According to BEEF-vdW, FrKI$_{2}$ (space group R-3m, rhombohedral) ((0001) in-plane biaxial strain of +3%, no out-of-plane cell relaxation) has a ΔE vs. the undeformed cell of 5.734 meV/atom and an average in-plane stress (tensile positive) of 0.529 GPa.
According to PBEsol, In$_{2}$NP (space group P3m1, trigonal) (+1.5% (0001) biaxial strain) has a ΔE vs. the undeformed cell of 3.673 meV/atom and an average in-plane stress (tensile positive) of 1.929 GPa.
At the MACE-MPA-0+D3(BJ) (machine-learned potential) level, ordered AlSi$_{0.25}$Ge$_{0.75}$P (space group Cm, monoclinic) (+1% (001) biaxial strain) shows a ΔE vs. the undeformed cell of 2.160 meV/atom and an average in-plane stress (tensile positive) of 1.640 GPa.
According to PET-OMat-S (machine-learned potential), ordered AlP$_{0.6}$As$_{0.4}$ (space group R3m, rhombohedral) (+2.4% (0001) biaxial strain) has a ΔE vs. the undeformed cell of 12.64 meV/atom and an average in-plane stress (tensile positive) of 3.757 GPa.
According to PBEsol, MgTe (space group F-43m, cubic) (uniaxial strain ε = +2.4% along [001]) has a ΔE vs. the undeformed cell of 1.252 meV/atom and a σ$_{uniaxial}$ (tensile > 0) of 0.523 GPa.
According to OFR2, Mg$_{5}$ZnO$_{6}$ (space group R32, rhombohedral) (+0.5% (0001) biaxial strain) has a ΔE vs. the undeformed cell of 0.389 meV/atom and an average in-plane stress (tensile positive) of 1.282 GPa.
According to PET-OMat-S (machine-learned potential), ordered In$_{0.5}$Ga$_{0.5}$S (space group Pmn2$_{1}$, orthorhombic) (-2.4% axial strain along [010] at fixed cross-section) (remark: doubtful: it relaxed to a cell whose proportions differ from the given one's by over 8%) has a ΔE vs. the undeformed cell of 4.684 meV/atom and a σ$_{uniaxial}$ (tensile > 0) of -2.487 GPa.
According to GFN1-xTB (tight binding), 3R-MoSe$_{2}$ (space group R3m, rhombohedral) (uniaxial strain ε = +1% along [1-100]) has a ΔE vs. the undeformed cell of 0.723 meV/atom and a σ$_{uniaxial}$ (tensile > 0) of 1.142 GPa.
At the GAM level, zinc-blende BeS (+2% (111) biaxial strain) shows a ΔE vs. the undeformed cell of 7.221 meV/atom and an average in-plane stress (tensile positive) of 3.981 GPa.
According to PET-OMAD-S (machine-learned potential), ordered In$_{0.25}$Al$_{0.5}$Ga$_{0.25}$As$_{0.5}$Sb$_{0.5}$ (space group Pm, monoclinic) (+1.5% (010) biaxial strain) has a ΔE vs. the undeformed cell of 3.937 meV/atom and an average in-plane stress (tensile positive) of 1.546 GPa.
At the PET-OMat-S (machine-learned potential) level, AlB$_{2}$P$_{3}$ (space group P3m1, trigonal) (+1.5% axial strain along [0001] at fixed cross-section) shows a ΔE vs. the undeformed cell of 2.893 meV/atom and a σ$_{uniaxial}$ (tensile > 0) of 4.249 GPa.
According to SevenNet-0 (machine-learned potential), YHf$_{2}$N$_{3}$ (space group P-3m1, trigonal) (uniaxial strain ε = -1% along [0001]) has a ΔE vs. the undeformed cell of 0.859 meV/atom and a σ$_{uniaxial}$ (tensile > 0) of -2.161 GPa.
At the PBEsol level, InGa3N4 (space group P-43m) (-1% uniaxial strain along [110]) shows a ΔE vs. the undeformed cell of 1.033 meV/atom and a σ$_{uniaxial}$ (tensile > 0) of -2.384 GPa.
According to r2SCAN+rVV10, Ta$_{2}$O$_{5}$ (space group Pmmn, orthorhombic) (+0.8% (100) biaxial strain) has a ΔE vs. the undeformed cell of 2.088 meV/atom and an average in-plane stress (tensile positive) of 2.981 GPa.
According to r2SCAN, ordered Mg$_{0.2}$Cd$_{0.8}$O (space group I4/m, tetragonal) ((100) in-plane biaxial strain of +2%, no out-of-plane cell relaxation) (remark: doubtful: two programs disagree under PBEsol) has a ΔE vs. the undeformed cell of 9.746 meV/atom.
According to PBEsol, Ga$_{2}$AlBP$_{4}$ (space group P3m1, trigonal) ((10-10) in-plane biaxial strain of +3%, no out-of-plane cell relaxation) has a ΔE vs. the undeformed cell of 23.21 meV/atom and an average in-plane stress (tensile positive) of 6.429 GPa.
At the PET-OMAD-S (machine-learned potential) level, Ga$_{2}$AlPAs$_{2}$ (space group I-4m2, tetragonal) (+0.8% (001) biaxial strain) shows a ΔE vs. the undeformed cell of 0.876 meV/atom and an average in-plane stress (tensile positive) of 0.796 GPa.
According to r2SCAN+D4, AsSeCl (space group P3m1, trigonal) (+1.5% (0001) biaxial strain) has a ΔE vs. the undeformed cell of 3.312 meV/atom and an average in-plane stress (tensile positive) of 1.529 GPa.
At the LDA level, Ag$_{2}$CdGeSe$_{3}$Te (space group Cm, monoclinic) ((010) in-plane biaxial strain of +1.6%, no out-of-plane cell relaxation) shows a ΔE vs. the undeformed cell of 5.231 meV/atom and an average in-plane stress (tensile positive) of 1.982 GPa.
At the vdW-DF-C09 level, Ag$_{2}$ScInS$_{4}$ (space group I-4, tetragonal) (shear strain of +3.6% between the [001] and [100] directions) shows a ΔE vs. the undeformed cell of 0.906 meV/atom and a shear component of the stress tensor of 0.361 GPa.
According to revTPSS, Ba$_{2}$BeN$_{2}$ (space group I4/mmm, tetragonal) (uniaxial strain ε = -0.75% along [100]) has a ΔE vs. the undeformed cell of 0.317 meV/atom and a σ$_{uniaxial}$ (tensile > 0) of -0.629 GPa.
At the PBEsol level, Pb$_{3}$O$_{4}$ (space group Pbam, orthorhombic) (+1.5% (100) biaxial strain) shows a ΔE vs. the undeformed cell of 3.176 meV/atom and an average in-plane stress (tensile positive) of 1.977 GPa.
According to GFN1-xTB (tight binding), ordered Ga$_{0.5}$Al$_{0.5}$P (space group R3m, rhombohedral) ((0001) in-plane biaxial strain of +1.5%, no out-of-plane cell relaxation) has a ΔE vs. the undeformed cell of 5.104 meV/atom and an average in-plane stress (tensile positive) of 2.397 GPa.
According to PET-MAD-S 1.6 (machine-learned potential), NbCoMo$_{4}$ (space group Cmm2, orthorhombic) ((001) in-plane biaxial strain of +2.4%, no out-of-plane cell relaxation) has a ΔE vs. the undeformed cell of 21.56 meV/atom and an average in-plane stress (tensile positive) of 9.347 GPa.
According to PBEsol, Zn$_{2}$HgAsI$_{3}$ (space group Pm, monoclinic) (+1.6% (010) biaxial strain) has a ΔE vs. the undeformed cell of 1.785 meV/atom and an average in-plane stress (tensile positive) of 0.519 GPa.
According to SCAN+rVV10, Sc$_{2}$GeSb$_{2}$Te$_{7}$ (space group P-3m1, trigonal) ((0001) in-plane biaxial strain of +2%, no out-of-plane cell relaxation) has a ΔE vs. the undeformed cell of 6.395 meV/atom and an average in-plane stress (tensile positive) of 1.687 GPa.
At the CHGNet 0.3.0 (machine-learned potential) level, Al4CO4 (space group Cmc21) (+2.25% uniaxial strain along [001]) shows a ΔE vs. the undeformed cell of 1.706 meV/atom and a σ$_{uniaxial}$ (tensile > 0) of 1.953 GPa.
At the MACE-MPA-0 (machine-learned potential) level, wolframite-type GaTaO$_{4}$ (uniaxial strain ε = +0.5% along [100]) shows a ΔE vs. the undeformed cell of 0.170 meV/atom and a σ$_{uniaxial}$ (tensile > 0) of 0.989 GPa.
At the MACE-MPA-0+D3(BJ) (machine-learned potential) level, BSe (space group R-3m, rhombohedral) (-2% (0001) biaxial strain) (remark: doubtful: it relaxed to a cell whose proportions differ from the given one's by over 8%) shows a ΔE vs. the undeformed cell of 10.81 meV/atom and an average in-plane stress (tensile positive) of -4.963 GPa.
According to GFN1-xTB (tight binding), AlB$_{3}$N$_{4}$ (space group P-4m2, tetragonal) (uniaxial strain ε = -1.5% along [110]) has a ΔE vs. the undeformed cell of 2.110 meV/atom and a σ$_{uniaxial}$ (tensile > 0) of -6.227 GPa.
According to LDA, K2HgSiSe4 (space group I-42m) (-1.2% uniaxial strain along [001]) has a ΔE vs. the undeformed cell of 0.959 meV/atom and a σ$_{uniaxial}$ (tensile > 0) of -0.864 GPa.
At the LDA level, monoclinic Ba$_{2}$BiTaO$_{6}$ (+2% (100) biaxial strain) shows a ΔE vs. the undeformed cell of 11.21 meV/atom and an average in-plane stress (tensile positive) of 5.666 GPa.